Task: estimate the PBEsol result for a slab model of the (100) surface of GeK$_2$MgSe$_4$ (about 12 Å thick (on the ordered crystal's own axes), with Te for the outermost Se).
Answer: calculated band gap 1.6 eV